Simulation summary

DFT (r2SCAN) gives Cs2NaBiI6 [Fm-3m] (remark: doubtful) a directionally averaged hole effective mass (harmonic mean) of 1.011 m0.

DFT (PBE) predicts that tetragonal Sn$_{2}$GaNbO$_{6}$ [P4/mmm] has a directionally averaged hole effective mass (harmonic mean) of 0.379 m0.

DFT (PBE) gives GaTlZnO$_{4}$ [#160] (-1% uniaxial strain along [11-20]) (remark: doubtful) a directionally averaged hole effective mass (harmonic mean) of 0.535 m0.

DFT (LDA) predicts that Cs2Tl2I3Cl3 [R3m] (+0.5% biaxial strain in the (0001) plane) has a directionally averaged hole effective mass (harmonic mean) of 0.662 m0.

DFT (PBEsol) gives ordered Na$_{0.4}$Li$_{0.6}$F [#139] (+3% biaxial strain in the (001) plane, other dimensions held) (remark: doubtful) a directionally averaged hole effective mass (harmonic mean) of 3.380 m0.

DFT (LDA) predicts that CdHgV2O7 [C2] has a directionally averaged hole effective mass (harmonic mean) of 1.697 m0.

AM05 gives cubic perovskite cesium triiodogermanate a directionally averaged hole effective mass (harmonic mean) of 0.039 m0.

GLLB-SC gives a two-dimensional crystal of PtSnS$_{2}$Se$_{2}$ (+2.4% biaxial strain in its plane) a directionally averaged hole effective mass (harmonic mean) of 0.537 m0.

DFT (PBE) gives CdRb$_{2}$Se$_{2}$O$_{6}$ [#166] (remark: doubtful) a directionally averaged hole effective mass (harmonic mean) of 7.298 m0.

DFT (PBEsol) predicts that BiSbO4 [Cmmm] (-0.8% biaxial strain in the (001) plane) has a directionally averaged hole effective mass (harmonic mean) of 0.669 m0, a total energy per atom referenced to zero strain of 1.641 meV/atom and a direction-averaged in-plane stress σ$_{ip}$ (positive for tension) of -2.124 GPa.

GFN1-xTB (tight binding) predicts that a two-dimensional crystal of ordered MoS$_{1.5}$Se$_{0.5}$ (+1.5% uniaxial strain along a shortest lattice vector) has a directionally averaged hole effective mass (harmonic mean) of 1.257 m0, a total energy per atom referenced to zero strain of 1.644 meV/atom and a uniaxial stress (tension positive) of 1.096 N/m.

PW91 predicts that ordered Sc$_{0.8}$In$_{0.2}$N [#166] has a directionally averaged hole effective mass (harmonic mean) of 0.394 m0.

DFT (PBE) gives barium aluminum niobate (Ba$_{2}$AlNbO$_{6}$) [#225] (remark: doubtful) a directionally averaged hole effective mass (harmonic mean) of 1.170 m0.

DFT (LDA) predicts that rutile-type zinc(II) fluoride (-1.5% uniaxial strain along [001]) has a directionally averaged hole effective mass (harmonic mean) of 2.615 m0, a total energy per atom referenced to zero strain of 0.986 meV/atom and a uniaxial stress (tension positive) of -1.913 GPa.

rev-vdW-DF2 gives Sc$_{2}$Ge$_{2}$Te$_{5}$ [#164] a directionally averaged hole effective mass (harmonic mean) of 0.662 m0.

DFT (PBEsol) predicts that PtPdRb$_{4}$C$_{4}$ [#12] (remark: doubtful) has a directionally averaged hole effective mass (harmonic mean) of 0.531 m0.